Formula & Symmetry & Case & Functional & Result \\
\hline
wurtzite-derived MgGeN$_{2}$ & - & partner: Ag(111) & r2SCAN+rVV10 & work of adhesion to Ag(111) (r2SCAN+rVV10) 1.16 J/m²; adhesion-to-cohesion ratio for contact with silver (111) at the r²SCAN-rVV10 level 0.49; interface energy with Ag(111) (r2SCAN+rVV10) 2.07 J/m² \\
orthorhombic BeSiN$_{2}$ & - & partner: Ag(111) & r2SCAN+rVV10 & work of adhesion to Ag(111) (r2SCAN+rVV10) 1.53 J/m² \\
Al$_{2}$Si$_{8}$C$_{9}$O & P3m1 & - & r2SCAN+rVV10 & work of adhesion to Ag(111) (r2SCAN+rVV10) 1.40 J/m² \\
BeGeN$_{2}$ & Pna2$_{1}$ & - & r2SCAN+rVV10 & work of adhesion to Ag(111) (r2SCAN+rVV10) 1.49 J/m²; interface energy with Ag(111) (r2SCAN+rVV10) 1.63 J/m²; adhesion-to-cohesion ratio for contact with silver (111) at the r²SCAN-rVV10 level 0.64 \\
Al2Si3C4O & P21 & partner: Ag(111) & r2SCAN+rVV10 & work of adhesion to Ag(111) (r2SCAN+rVV10) 1.27 J/m²; adhesion-to-cohesion ratio for contact with silver (111) at the r²SCAN-rVV10 level 0.54; interface energy with Ag(111) (r2SCAN+rVV10) 2.00 J/m² \\
orthorhombic MgSiN$_{2}$ & Pna2$_{1}$ & partner: Ag(111) & r2SCAN+rVV10 & work of adhesion to Ag(111) (r2SCAN+rVV10) 1.24 J/m²; adhesion-to-cohesion ratio for contact with silver (111) at the r²SCAN-rVV10 level 0.53; interface energy with Ag(111) (r2SCAN+rVV10) 2.74 J/m² \\